Simulation summary

Fe5Cd (space group Cmmm)
functional: MACE-MPA-0 (machine-learned potential)
remark: without LO-TO splitting
highest optical phonon frequency at Γ: 279 cm-1